Simulation summary

Ni3RhSi2 (space group Pmc21) by r2SCAN meta-GGA => theoretical density 8.09 g/cm³, energy above the convex hull of competing phases -3 meV atom⁻¹, energy of cohesion 5.42 eV atom⁻¹, Fermi-level density of states 0.29 per eV per atom
PdV2O6 (space group C2/c, no. 15) by r2SCAN meta-GGA => theoretical density 4.02 g/cm³, energy above the convex hull of competing phases 12 meV atom⁻¹, energy of cohesion 5.41 eV atom⁻¹
orthorhombic FeGaO3 by r2SCAN+U => theoretical density 5.51 g/cm³, energy above the convex hull of competing phases 10 meV atom⁻¹ [measured: density 5.53 g/cm³ (orthorhombic, single crystal, X-ray density, Ga(2-x)Fe(x)O3 with x near 1, X-ray diffraction)]
AgIn2AsTe2 (space group I-4m2) by r2SCAN meta-GGA => theoretical density 5.76 g/cm³, energy above the convex hull of competing phases 11 meV atom⁻¹, energy of cohesion 2.88 eV atom⁻¹
ScIn (space group P4/mmm, no. 123) by r2SCAN+rVV10 => theoretical density 6.03 g/cm³, energy of cohesion 4.00 eV atom⁻¹, Fermi-level density of states 0.533 per eV per atom
HgCd2Te2S (space group Cmc21) by r2SCAN+rVV10 => theoretical density 6.32 g/cm³, energy above the convex hull of competing phases 55 meV atom⁻¹, energy of cohesion 2.33 eV atom⁻¹
TlMoF4 (space group C2/c, no. 15) by r2SCAN+U => theoretical density 6.33 g/cm³, energy above the convex hull of competing phases -13 meV atom⁻¹
La23PtAl72 (space group P-6m2, no. 187) by DFT (PBEsol) => theoretical density 4.32 g/cm³, energy above the convex hull of competing phases 46 meV atom⁻¹, Fermi-level density of states 0.40 per eV per atom
Dy3Rh2In3 (space group P-62m, no. 189) by r2SCAN meta-GGA => theoretical density 9.57 g/cm³, energy above the convex hull of competing phases 33 meV atom⁻¹, Fermi-level density of states 0.55 per eV per atom
diopside (CaMgSi2O6) by r2SCAN meta-GGA => theoretical density 3.28 g/cm³, energy above the convex hull of competing phases -16 meV atom⁻¹, energy of cohesion 6.20 eV atom⁻¹ [measured: density 3.3 g/cm³ (diopside, specific gravity)]
Na2Ni3O5 (space group P-1) by r2SCAN+U => theoretical density 5.13 g/cm³, energy above the convex hull of competing phases 31 meV atom⁻¹
Al4Sb3As (space group P-43m, no. 215) by r2SCAN+rVV10 => theoretical density 4.14 g/cm³, energy above the convex hull of competing phases 25 meV atom⁻¹, energy of cohesion 3.61 eV atom⁻¹
Sr3PtZn2 (space group Pnma, no. 62) by r2SCAN meta-GGA => theoretical density 5.49 g/cm³, energy above the convex hull of competing phases 27 meV atom⁻¹, energy of cohesion 2.80 eV atom⁻¹, Fermi-level density of states 0.51 per eV per atom
Sr2VN3 (space group C2/c, no. 15) by r2SCAN meta-GGA => theoretical density 4.62 g/cm³, energy above the convex hull of competing phases -205 meV atom⁻¹, energy of cohesion 5.12 eV atom⁻¹
Ag2MgSiSeS3 (space group Cm, no. 8) by r2SCAN meta-GGA => theoretical density 4.09 g/cm³, energy above the convex hull of competing phases 56 meV atom⁻¹, energy of cohesion 3.66 eV atom⁻¹
BaSrZnWO6 (space group F-43m) by r2SCAN+rVV10 => theoretical density 7.35 g/cm³, energy above the convex hull of competing phases 13 meV atom⁻¹, energy of cohesion 5.87 eV atom⁻¹